monoclinic hafnium(IV) oxide, Ag at an interstitial site, charge +2, spin 1/2, about Ci symmetry, nucleus: Hf with 7 O at 2.03 to 2.25 Å and 1 Ag at 2.59 Å, 2.59 Å from the atom with the most spin, mean of 2 alike by hybrid DFT (HSE06) (remark: hardly checked against measurements for such a metal; the isotropic part lacks core polarization) => smallest-magnitude principal value of the ¹⁷⁷Hf hyperfine tensor -8.48 MHz, hafnium-177 hyperfine interaction tensor eigenvalue with the middle absolute value -9.05 MHz, hafnium-177 hyperfine interaction tensor eigenvalue farthest from zero -10.6 MHz
single adatom of Ru on the Pt(111) substrate capped with one pseudomorphic Cu layer by DFT-PBEsol (remark: the same calculation in r2SCAN+rVV10 missed its lab check on metal adatoms; the adatom is metastable, as it's lower once it enters or rearranges the surface; it's partly embedded in the top layer; functionals disagree on its spin; the added element's arrangement is assumed) => adatom binding energy relative to the free atom (negative = bound) -4.658 eV
Ge(OH)3–OGe(OH)3 + H2O (aqueous Ge–O cleavage, GeO2 cluster model), pure water, 4 explicit water molecules added, via the associative pathway by PBE0-D3(BJ)/SMD//B3LYP-D4 (remark: this method missed its lab check; the change with temperature is unreliable) => log10(k_Eyring/s⁻¹) per bond at 80 °C in pure water 3.7, log10(k_Eyring/s⁻¹) per bond at 160 °C in pure water 3.0
MgO (space group Fm-3m), Sn on Mg's site, net spin 0 μB at charge +2 and 1 μB at charge +1 by hybrid DFT (HSE06) (remark: one charge is never the lowest (negative U); such barriers missed their lab check, and real ones can be far lower) => hole capture barrier Eb (classical, CCD, initial charge state q = +1) 1.57 eV